First-principles data

| Compound | Symmetry | Method | Result |
|---|---|---|---|
| Na₃Sr₇Pt₂ | Cmmm, orthorhombic | r2SCAN | bulk resistivity times mean free path along the axis where the product is largest 48.5 ×10⁻¹⁶ Ω m² |
| Ti₄NiAl₁₁ | P4mm, tetragonal | r2SCAN | bulk resistivity times mean free path along the axis where the product is largest 160 ×10⁻¹⁶ Ω m² |
| Zn₁₂In | I4/mmm, tetragonal | r2SCAN | bulk resistivity times mean free path along the axis where the product is largest 9.23 ×10⁻¹⁶ Ω m² |
| Ir₂HfGa | P4/mmm, tetragonal | r2SCAN | bulk resistivity times mean free path along the axis where the product is largest 36.3 ×10⁻¹⁶ Ω m² |
| VCo₂Ni | R-3m, rhombohedral | r2SCAN | bulk resistivity times mean free path along the axis where the product is largest 19.5 ×10⁻¹⁶ Ω m²; degree of transport spin polarisation -10 % |
| Ca₂Ni₂Ga | Immm, orthorhombic | r2SCAN | bulk resistivity times mean free path along the axis where the product is largest 35.4 ×10⁻¹⁶ Ω m² |
| Sr₂Pt₈Ge | Amm2, orthorhombic | r2SCAN | bulk resistivity times mean free path along the axis where the product is largest 23.9 ×10⁻¹⁶ Ω m² |
| YMg₉Pd₂ | I4₁/amd, tetragonal | r2SCAN | bulk resistivity times mean free path along the axis where the product is largest 17.5 ×10⁻¹⁶ Ω m² |
| Ti₅AuZn₆ | Immm, orthorhombic | r2SCAN | bulk resistivity times mean free path along the axis where the product is largest 67.8 ×10⁻¹⁶ Ω m²; degree of transport spin polarisation -5 % |
| Ag₆AuSb | P-1, triclinic | r2SCAN | bulk resistivity times mean free path along the axis where the product is largest 22.5 ×10⁻¹⁶ Ω m² |
| MnFeAl₂ | Pmm2, orthorhombic | r2SCAN | bulk resistivity times mean free path along the axis where the product is largest 34.8 ×10⁻¹⁶ Ω m² |
| V₂WMo | P4/mmm, tetragonal | r2SCAN | bulk resistivity times mean free path along the axis where the product is largest 6.33 ×10⁻¹⁶ Ω m² |
| La5In | Cmmm | r2SCAN | bulk resistivity times mean free path along the axis where the product is largest 18.8 ×10⁻¹⁶ Ω m² |
| SmCuAl | P-62m | r2SCAN | bulk resistivity times mean free path along the axis where the product is largest 24.7 ×10⁻¹⁶ Ω m² |
| YCo3Si2 | P6/mmm | r2SCAN | bulk resistivity times mean free path along the axis where the product is largest 31.5 ×10⁻¹⁶ Ω m² |
| Sr₅Rh₂Ag₂ | Cmce, orthorhombic | r2SCAN | bulk resistivity times mean free path along the axis where the product is largest 49.5 ×10⁻¹⁶ Ω m² |